First-principles data

Formula & Symmetry & System & Theory & Remark & Result \\
\hline
WReS2Te2 & P-6m2 & - & PBE+D3(BJ) & - & density of states within about 0.2 eV of the Fermi level 0.344 states/eV per atom \\
N2 Nb1 Ta1 & P3m1, No. 156 & - & LAK & - & density of states within about 0.2 eV of the Fermi level 0.219 states/eV per atom \\
P1 Pb1 Sb1 Zn2 & P4mm, No. 99 & same cell size and shape as PbZn₂PAs & SCAN & doubtful & density of states within about 0.2 eV of the Fermi level 0.204 states/eV per atom \\
Hg2SbBr & P3m1 & - & PBE+SOC & - & density of states within about 0.2 eV of the Fermi level 0.316 states/eV per atom; mean Fermi velocity 6.580 10⁵ m/s \\
TaSi3C2Ge2 & Cmm2 & at 5 GPa & DFT-PBEsol & - & density of states within about 0.2 eV of the Fermi level 0.316 states/eV per atom \\
Nb1 Si4 Ti1 & Amm2, No. 38 & - & DFT-PBEsol & - & density of states within about 0.2 eV of the Fermi level 0.419 states/eV per atom \\
Al1 Au1 Zn1 & F4̄3m, No. 216 & - & DFT-PBE & - & density of states within about 0.2 eV of the Fermi level 0.349 states/eV per atom; mean Fermi velocity 11.82 10⁵ m/s; shear modulus (Hill average) 14.80 GPa; Young's modulus (Hill average) 42.15 GPa; elastic constant C11 105.0 GPa; elastic constant C12 85.64 GPa \\
θ-CuGa₂ & - & under uniaxial strain of +1% in the [110] direction & DFT (LDA) & - & density of states within about 0.2 eV of the Fermi level 0.243 states/eV per atom; mean Fermi velocity 11.37 10⁵ m/s; energy relative to the unstrained cell 0.667 meV/atom; uniaxial stress, positive in tension 1.438 GPa \\
C1 Si3 & P3m1, No. 156 & - & DFT-r2SCAN & - & density of states within about 0.2 eV of the Fermi level 0.170 states/eV per atom; mean Fermi velocity 4.823 10⁵ m/s \\
Li3 Pb1 & Fm3̄m, No. 225 & - & DFT-r2SCAN & - & density of states within about 0.2 eV of the Fermi level 0.314 states/eV per atom; mean Fermi velocity 8.612 10⁵ m/s \\
Re1 S1 Se1 & P6₃mc, No. 186 & - & rev-vdW-DF2 & - & density of states within about 0.2 eV of the Fermi level 0.754 states/eV per atom \\
Ge1 In2 Lu1 & P4/mmm, No. 123 & - & LDA (VWN) & - & density of states within about 0.2 eV of the Fermi level 0.380 states/eV per atom; mean Fermi velocity 7.503 10⁵ m/s \\